First-principles data

compound  symmetry  theory  remark  alloy formation energy referenced to the Cmmm phases of sulfur and selenium [meV atom⁻¹]
tetragonal Se3S5  I4/mmm  r2SCAN+rVV10  doubtful: it includes the strain energy of another functional's geometry  8.508